Computed values

Compound & Symmetry & System & Theory & Remark & Result \\
\hline
tetragonal LaZrPd$_6$ & P4/mmm, tetragonal & +1.5% uniaxial strain along [100] & hybrid DFT (HSE06) & - & calculated E$_g$ 0.00 eV \\
cubic LiMgNiPb & F$\bar{4}$3m, cubic & - & DFT (r2SCAN) & without LO-TO splitting & ω$_{max}$(Γ) 358 cm⁻¹ \\
orthorhombic Y$_4$AgAuZn$_2$ & Pmm2, orthorhombic & - & vdW-DF-C09 & - & density of states N(E) averaged over approximately E$_F$ ± 0.2 eV 0.748 states/eV per atom \\
SiGe4C3 & I-42m & +4.5% biaxial strain in the (100) plane & LDA+SOC & - & calculated E$_g$ 0.15 eV \\
Li3GaH6 & C2/m & - & DD-r2SCANH & - & calculated lowest direct bandgap 4.191 eV \\
FeMn2PtNi4 & Pmmm & - & hybrid DFT (HSE06) & not the ground state; doubtful: it relaxed to a cell whose proportions differ from the given one's by over 8% & E$_{form}$ -0.35 eV per atom \\
tetragonal BaVNiP$_2$ & I$\bar{4}$m2, tetragonal & +2% biaxial strain in the (001) plane & DFT (PBEsol) & - & density of states N(E) averaged over approximately E$_F$ ± 0.2 eV 0.393 states/eV per atom; electron spin polarization in an energy window around E$_F$ 53.78 %; largest local spin magnetic moment μ$_{spin}$ 0.975 Bohr magnetons; E$_{MCA}$ (positive: easy axis, negative: easy plane) 0.006 meV per atom; magnetocrystalline anisotropy energy density (positive for an easy axis) 0.051 MJ/m³; orbital moment m$_{orb}$ of the most strongly magnetic element -0.006 Bohr magnetons \\
Co3RuNi4Si4 & P-1 & +2% biaxial strain in the (100) plane & DFT (r2SCAN) & - & cell volume per atom 11.1 Å³/atom \\
rhombohedral BaSn & R$\bar{3}$m, rhombohedral & - & HSE12s & - & calculated E$_g$ 0.00 eV \\
tetragonal Li$_2$MnGeSe$_4$ & I$\bar{4}$2m, tetragonal & spins parallel & hybrid DFT (HSE06) & - & magnetic moment 0.62 μ_B/atom \\
orthorhombic In$_2$AlAsSb$_2$ & F222, orthorhombic & +3% uniaxial strain along [001] & DFT (r2SCAN) & - & calculated E$_g$ 0.00 eV \\
perovskite magnesium metagermanate & - & - & SG4 & - & electron effective mass m* 0.38 m_0 \\